First-principles data

crystal & symmetry & system & functional & volume [Å³ per atom] \\
\hline
cubic perovskite CaNbO₃ & No. 221 & - & PET-OMAD-S (machine-learned potential) & 13 \\
V2Se5 & I4/mmm & at 4 GPa & PET-MAD-S 1.6 (machine-learned potential) & 31 \\